Sr₄Au₄Bi₃Sb (P4̄3m)
functional: DFT (PBEsol)
K0: 53 GPa

ordered Cd₂Sn₀.₅Si₀.₅O₄ (P2/m)
functional: HISS
K0: 176 GPa